DFT-HSE06 gives ZrTiO (P3m1) a calculated E_gap of 0.0 eV.